Calculated properties

At the rev-vdW-DF2 level, WVS4 (tungsten vanadium sulfide) (Cm, No. 8) shows an average DOS within approximately ±0.2 eV of the Fermi level of 0.507 states/eV per atom.